* Cu₂ZnAlGa (space group Fmm2): OFR2 (remark: doubtful: it includes the strain energy of another functional's geometry) ΔEf -0.13 eV atom⁻¹
* PdCu₄Zn₅(110) surface (space group P4/mmm), t_film = 8.3 Å: hybrid DFT (HSE06) (remark: doubtful: it includes the strain energy of another functional's geometry) E_surf 1.21 J/m^2
* Sr2Ni3 (space group P-3m1), (10-10) surface, 3.5 Å film: hybrid DFT (HSE06) (remark: doubtful: it includes the strain energy of another functional's geometry) E_surf 0.78 J/m^2
* Ti6Al7 (space group R-3m): r2SCAN+D3(BJ)-ATM electronic DOS in a window of about ±0.4 eV centered on the Fermi energy 0.568 states/eV per atom
* Ca₃Ta₃WN₈ (space group R3̄m), Cl dopant on a N site (6-fold site), 1-in-16 replacement: BEEF-vdW (remark: doubtful: the average over energy may be far from the value at the Fermi level itself, and can even change the other way) electronic DOS in a window of about ±0.4 eV centered on the Fermi energy 0.388 states/eV per atom
* SrS2 (space group C2/c): optB88-vdW (remark: doubtful: it includes the strain energy of another functional's geometry) ΔEf -1.76 eV atom⁻¹
* Cs₄BeAs₂ (space group R3̄m): DFT (r2SCAN) directional harmonic mean hole mass ⟨1/mh*⟩⁻¹ 1.305 m₀, VRH shear modulus G 6.10 GPa, polycrystalline Young's modulus (Hill) 15.96 GPa, elastic stiffness constant C11 23.40 GPa, elastic stiffness constant C12 11.49 GPa, elastic stiffness constant C13 5.80 GPa
* Nb3Mn8Si (space group P3m1): DFT (PBEsol) electronic DOS in a window of about ±0.4 eV centered on the Fermi energy 1.223 states/eV per atom, electron spin polarization in an energy window around EF 0.93 %, maximum spin magnetic moment on a single atom 0.357 Bohr magnetons
* ordered Ga₀.₆Al₀.₄As(100) surface (space group I4̄m2), t_film = 4.0 Å: DFT (LDA) ionisation energy 5.47 eV
* Ti₆RuFe(100) surface (space group I4/mmm), t_film = 8.5 Å: DFT (r2SCAN) mean nearest-neighbour distance 2.549 Å, slab thickness between the outermost nuclei 6.356 Å, minimum nearest-neighbour distance 2.437 Å
* YAgSe₂ (space group P3̄m1): CAM-B3LYP calculated VBM–CBM gap 4.71 eV
* HfAgZn (space group P4/nmm), neutral vacancy on the Hf sublattice, calculated in a cell of 24 atoms: DFT (r2SCAN) electronic DOS in a window of about ±0.4 eV centered on the Fermi energy 0.497 states/eV per atom
* Ti3Te (space group Pm-3m), (111) surface, 9.4 Å film: DFT (PBEsol) E_surf 1.36 J/m^2
* CaH2O2 (space group P-3m1), neutral O vacancy, 45-atom cell: HSE06+D3(BJ) calculated widest DOS gap near the Fermi level EF 5.745 eV, calculated electronic gap between occupied and empty levels 5.745 eV
* Ca₃Ni₄In₄ (space group I4̄3m): hybrid DFT (HSE06) (remark: doubtful: it includes the strain energy of another functional's geometry) ΔEf -0.32 eV atom⁻¹
* ScTaCo₂Bi₂(100) surface (space group Pmn2₁), t_film = 6.4 Å: HLE16 E_vac − E_CBM 4.37 eV
* IrIn(100) surface (space group C2/m), t_film = 12.0 Å: r2SCAN+SOC electronic DOS in a window of about ±0.2 eV centered on the Fermi energy 0.606 states/eV per atom
* Mg₆PtGa₂ (space group P6̄2m): DFT (LDA) (remark: doubtful: it includes the strain energy of another functional's geometry) ΔEf -0.35 eV atom⁻¹
* Sc₃Ir₂Cu (space group P4/mmm): HSE12s electronic DOS in a window of about ±0.4 eV centered on the Fermi energy 0.355 states/eV per atom
* WSiGe (space group P3₂12): PET-OMAD-S (machine-learned potential) volume per atom 14.1 Å³/atom
* YCu₂BiO₂Se₂ (space group P4mm), Zr dopant on an Y site, 1-in-4 replacement: DFT (r2SCAN) substitution energy 2.27 eV
* HfGe₂(0001) surface (space group P6₂22), t_film = 7.0 Å: DFT (r2SCAN) vacuum work function 3.79 eV
* TiVAl₂(100) surface (space group I4/mmm), t_film = 5.8 Å: DFT (PBEsol) calculated VBM–CBM gap 0.00 eV
* Sc₄Ge₂O (space group I4/mmm), Sb dopant on a Ge site, 1-in-10 replacement: HSE12s electronic DOS in a window of about ±0.4 eV centered on the Fermi energy 0.622 states/eV per atom
* ScZrZn2 (space group P4/mmm), (110) surface, 11.5 Å film: r2SCAN+SOC E_surf 1.55 J/m^2
* ScNi2Ge2 (space group I4/mmm), Hf substituting for Sc, 1 in 5: DFT (PBEsol) substitution energy 0.46 eV
* In₆PSb₅(100) surface (space group C2), t_film = 13.6 Å: DFT (LDA) calculated lowest direct band-gap energy E_dir 0.431 eV
* CoCu₅Sn₆(112̄0) surface (space group R3̄), t_film = 3.5 Å: PET-OMat-S (machine-learned potential) E_surf 0.75 J/m^2
* NbSe₂IBr (space group P1̄), two-dimensional structure, layer count 1: DFT (LDA) directional harmonic mean hole mass ⟨1/mh*⟩⁻¹ 1.337 m₀
* TaNb₂MoS₈ (space group Cm), neutral Ta interstitial, calculated in a cell of 24 atoms: mTASK (remark: doubtful: the cells may differ in a second way, such as a distortion that only some of them made, so their differences needn't come from the stated change) electronic DOS in a window of about ±0.4 eV centered on the Fermi energy 0.356 states/eV per atom
* TaPtSe₃Te (space group Cm), two-dimensional structure, 4L: r2SCAN+SOC (remark: doubtful) vacuum work function 4.35 eV
* Ti₂RuCoSi₂(100) surface (space group Pmn2₁), t_film = 3.8 Å: BEEF-vdW vacuum work function 4.25 eV